Task: estimate the transition-state theory on PBEsol with r²SCAN+rVV10's prefactor result for a single Ta atom adsorbed on the Cu(110) surface at a biaxial tensile strain of 3% (remark: not checked against measurements; the adatom is metastable, as it's lower once it enters or rearranges the surface).
Answer: hop frequency per pathway in the second easiest direction at 25 °C 1.6e-21 s⁻¹, hop frequency per pathway in the second easiest direction at 100 °C 7.2e-15 s⁻¹, hop frequency per pathway in the second easiest direction at 250 °C 2.7e-07 s⁻¹ and hop frequency per pathway in the second easiest direction at 400 °C 0.0044 s⁻¹

Task: estimate the transition-state theory on PBEsol result for a single Cu adatom on two layers of pseudomorphic Mo on Ru(0001) (remark: not checked against measurements; the search for paths was incomplete; a lower route may have been missed; the adatom is partly embedded, or the surface buckles under it; probably depends on the cell's size; the added element's arrangement is assumed; the prefactor is assumed, and may be tenfold off).
Answer: hop frequency per pathway in the second easiest direction at 25 °C 29000 s⁻¹, hop frequency per pathway in the second easiest direction at 100 °C 1.7e+06 s⁻¹, hop frequency per pathway in the second easiest direction at 250 °C 1.9e+08 s⁻¹ and hop frequency per pathway in the second easiest direction at 400 °C 2.9e+09 s⁻¹

Task: estimate the transition-state theory on PBEsol with r²SCAN+rVV10's prefactor result for a single Ti adatom on clean InP(110) (remark: the same calculation in r2SCAN+rVV10 missed its lab check on barriers; the adatom is only metastable, as it can enter the surface; the adatom is metastable, as it's lower once it enters or rearranges the surface; it lies within the top layers, so is no ordinary adatom; assumes that the spin changes freely along the path).
Answer: hop frequency per pathway in the second easiest direction at 25 °C 4.5e-27 s⁻¹, hop frequency per pathway in the second easiest direction at 100 °C 3.8e-19 s⁻¹, hop frequency per pathway in the second easiest direction at 250 °C 4.2e-10 s⁻¹ and hop frequency per pathway in the second easiest direction at 400 °C 4.4e-05 s⁻¹